Crystal; Case; Method; Remark; Result
amorphous In-Zn oxide (In:Zn = 1:1); O atom (neighbours Zn at 2.00 Å (which has 4 O), Zn at 2.06 Å (4 O), In at 2.24 Å (6 O), In at 2.29 Å (6 O)), defect-free, quenched sample 6, 1 eV broadening, energy scale calibrated to ZnO's measured peak; r2SCAN with half a core hole; "such values missed their lab check; a learned potential made the glass"; "O K-edge onset energy (σ = 0.25 Mb) 531.57 eV; absorption-weighted mean photon energy ⟨E⟩ at the O K edge from 528 to 548 eV 538.26 eV; energy of the 1st of 3 peaks in the oxygen K-edge X-ray absorption spectrum 533.9 eV; O K-edge XAS peak position (peak 2 of 3) 538.5 eV; O K-edge photoabsorption peak location (no. 3 of 3) 542.3 eV"
non-crystalline In-Zn oxide of metal composition In:Zn = 1:2; O atom (neighbours Zn at 1.96 Å (which has 4 O), Zn at 1.97 Å (4 O), Zn at 1.99 Å (4 O), Zn at 2.04 Å (4 O)), lower-energy rearrangement of defect-free quenched sample 2, with a broadening of 1 eV, photon energies calibrated to the peak measured for ZnO; r2SCAN with half a core hole; "such values missed their lab check; a learned potential made the glass"; "O K-edge onset energy (σ = 0.25 Mb) 532.06 eV; absorption-weighted mean photon energy ⟨E⟩ at the O K edge from 528 to 548 eV 538.87 eV; energy of the 1st of 2 peaks in the oxygen K-edge X-ray absorption spectrum 535.1 eV; O K-edge XAS peak position (peak 2 of 2) 539.7 eV"
am-InGaZnO4; hydroxyl's O at interstitial H (charge +1); r2SCAN with a full core hole; "such values missed their lab check; a learned potential made the glass; some sites aren't minima in HSE06; some sites include a lasting rearrangement of the glass"; "66-site average of the O K-shell photoabsorption threshold Eth (0.25 Mb crossing, 1 eV smearing, calibrated to the experimental ZnO peak position) 533.57 eV; lower end of the range of oxygen K-edge onsets across 66 sites (defined at 0.25 Mb, 1 eV spectral broadening, energy axis calibrated with the measured ZnO peak) 532.36 eV; maximum O K-edge absorption onset over 66 sites (cross-section threshold 0.25 Mb, 1 eV broadening, calibrated to the measured ZnO peak) 534.45 eV; site-to-site variation in the oxygen K-edge onset (1σ, 66 sites) 0.40 eV"
amorphous In-Ga-Zn oxide (In:Ga:Zn = 3:2:1); "O atom (of a hydroxyl; neighbours Zn at 2.01 Å (which has 4 O), Ga at 2.03 Å (5 O), Zn at 2.12 Å (4 O); H at 0.992 Å; 0.99 Å from the defect) at interstitial H (charge +1; as a hydroxyl; nearest metals Ga at 2.4 Å, Zn at 2.4 Å, Zn at 2.6 Å, In at 2.6 Å and In at 2.7 Å), 1 eV broadening, energy scale calibrated to ZnO's measured peak"; r2SCAN with half a core hole; "such values missed their lab check; a learned potential made the glass"; "O K-edge onset energy (σ = 0.25 Mb) 533.65 eV; absorption-weighted mean photon energy ⟨E⟩ at the O K edge from 528 to 548 eV 540.67 eV; energy of the 1st of 2 peaks in the oxygen K-edge X-ray absorption spectrum 537.0 eV; O K-edge XAS peak position (peak 2 of 2) 541.0 eV"